r2SCAN run on HfMn4Nb3 [P4/mmm] finished: interband ε2 (3 eV) = 28, interband ε2 (5 eV) = 14
r2SCAN run on AsPd5Y [P4/mmm] finished: interband ε2 (3 eV) = 12, interband ε2 (5 eV) = 9.0
r2SCAN run on AlTi4N2S [P-6m2] finished: interband ε2 (0.5 eV) = 44, interband ε2 (0.75 eV) = 40, interband ε2 (1 eV) = 37, interband ε2 (1.25 eV) = 25, interband ε2 (1.5 eV) = 24, interband ε2 (2 eV) = 20
r2SCAN run on Co2NiSc3 [P4/mmm] finished: interband ε2 (0.5 eV) = 17, interband ε2 (0.75 eV) = 18, interband ε2 (1 eV) = 21, interband ε2 (1.25 eV) = 17, interband ε2 (1.5 eV) = 15, interband ε2 (2 eV) = 12
r2SCAN run on Au4Ti3Zr [P4mm] finished: interband ε2 (0.5 eV) = 12, interband ε2 (0.75 eV) = 27, interband ε2 (1 eV) = 35, interband ε2 (1.25 eV) = 28, interband ε2 (1.5 eV) = 29, interband ε2 (2 eV) = 26
r2SCAN run on Ca2Cu [C2/m] finished: interband ε2 (3 eV) = 3.4, interband ε2 (5 eV) = 2.6
r2SCAN run on Pd2Zn3Zr [P6/mmm] finished: interband ε2 (0.5 eV) = 75, interband ε2 (0.75 eV) = 39, interband ε2 (1 eV) = 26, interband ε2 (1.25 eV) = 24, interband ε2 (1.5 eV) = 25, interband ε2 (2 eV) = 16
r2SCAN run on shandite-type In2Ni3S2 finished: interband ε2 (0.5 eV) = 65, interband ε2 (0.75 eV) = 20, interband ε2 (1 eV) = 13, interband ε2 (1.25 eV) = 9.5, interband ε2 (1.5 eV) = 9.5, interband ε2 (2 eV) = 13
r2SCAN run on Al3Au2CuZr3 [P-62m] finished: interband ε2 (3 eV) = 12, interband ε2 (5 eV) = 11
r2SCAN run on GaIn2Sr2 [C2/m] finished: interband ε2 (0.5 eV) = 22, interband ε2 (0.75 eV) = 21, interband ε2 (1 eV) = 19, interband ε2 (1.25 eV) = 21, interband ε2 (1.5 eV) = 26, interband ε2 (2 eV) = 25
r2SCAN run on Ag2Sn4Y3 [C2/m] finished: interband ε2 (3 eV) = 18, interband ε2 (5 eV) = 7.2
r2SCAN run on Mo3Nb4Ta4 [C2/m] finished: interband ε2 (0.5 eV) = 103, interband ε2 (0.75 eV) = 43, interband ε2 (1 eV) = 26, interband ε2 (1.25 eV) = 20, interband ε2 (1.5 eV) = 21, interband ε2 (2 eV) = 23